First-principles data

Ta2Ti2Ru (I4/mmm, tetragonal) by PBEsol => enthalpy of formation -0.17 eV per atom
Na3InP2 (Ibam, orthorhombic) by r2SCAN => enthalpy of formation -0.50 eV per atom
Na3AgF3Br (Pm-3m, cubic) by HSE06 => enthalpy of formation -1.94 eV per atom
Ti3MoGe2 (P4/mmm) by LDA (remark: doubtful: it includes the strain energy of another functional's geometry) => enthalpy of formation -0.45 eV per atom
AgAuBi2O4 (C2/m) by r²SCAN+D4 => enthalpy of formation -0.82 eV per atom
MgZrPtAg (F-43m, cubic) by TM => enthalpy of formation -0.51 eV per atom
TaTi2N3 (P6_3mc, hexagonal) by SCAN (remark: doubtful: it includes the strain energy of another functional's geometry) => enthalpy of formation -1.32 eV per atom
Al5P4Sb (R3m) by PET-OMAD-S (machine-learned potential) => enthalpy of formation -0.44 eV per atom
BiTaS4 (I41/a) by GAM => enthalpy of formation -0.33 eV per atom
K2LiSb (F-43m, cubic) by PBEsol => enthalpy of formation -0.40 eV per atom
AuCd2GaO4 (I-42m, tetragonal) by r2SCAN => enthalpy of formation -1.10 eV per atom
MgZr3N (Pmmm, orthorhombic) by GAM => enthalpy of formation -0.45 eV per atom
Sr2CuZn (R3m, rhombohedral) by HSE06 => enthalpy of formation -0.13 eV per atom
MoRu3Ge2 (P4/mmm, tetragonal) by PET-OMAD-S (machine-learned potential) => enthalpy of formation -0.19 eV per atom
Si2STeSe2 (Cm) by optPBE-vdW => enthalpy of formation -0.37 eV per atom
Al5N3O3 (Pmm2, orthorhombic) by SOGGA => enthalpy of formation -2.04 eV per atom
ordered Zr0.5Hf0.5Se2 (C2/m, monoclinic) by r2SCAN (remark: doubtful: it includes the strain energy of another functional's geometry) => enthalpy of formation -1.56 eV per atom
α2-Ti3Al by PET-OMAD-S (machine-learned potential) => enthalpy of formation -0.28 eV per atom; vs experiment: formation enthalpy -100.4 kJ/mol (300 K)
Cd2ZnSeTe2 (I-4m2, tetragonal) by LDA => enthalpy of formation -0.43 eV per atom
MgAgAs (P4/nmm) by HSE06 => enthalpy of formation -0.37 eV per atom
La2Rh3Ge (R-3m, rhombohedral) by PBEsol => enthalpy of formation -0.84 eV per atom
ScInAl2N4 (C2/m, monoclinic) by PBEsol => enthalpy of formation -1.07 eV per atom
Mg2PtSn (P4/mmm, tetragonal) by r²SCAN+SOC => enthalpy of formation -0.49 eV per atom
BeHgMg2Te4 (R3m, rhombohedral) by r2SCAN => enthalpy of formation -0.63 eV per atom
Ag2HgSiTe2Se2 (Pc, monoclinic) by r2SCAN => enthalpy of formation -0.23 eV per atom
LaZnAl (Ima2, orthorhombic) by HSE06 (remark: doubtful: it includes the strain energy of another functional's geometry) => enthalpy of formation -0.50 eV per atom
ordered PdAl0.25Ga0.75 (Im-3m, cubic) by HSE06 => enthalpy of formation -0.81 eV per atom
HfMo2PtS8 (C2/m, monoclinic) by vdW-DF-cx (remark: doubtful: it includes the strain energy of another functional's geometry) => enthalpy of formation -0.80 eV per atom
NaSnGaF6 (P312) by PET-MAD-S 1.6 (machine-learned potential) => enthalpy of formation -2.76 eV per atom
Au2ZnSnTe4 (I-42m, tetragonal) by r²SCAN+D3(BJ)-ATM => enthalpy of formation -0.17 eV per atom
Ba3Ti2S7 (I4/mmm, tetragonal) by optB88-vdW => enthalpy of formation -2.03 eV per atom
RbPbSbCl6 (P312, trigonal) by revTPSS (remark: doubtful: it includes the strain energy of another functional's geometry) => enthalpy of formation -1.25 eV per atom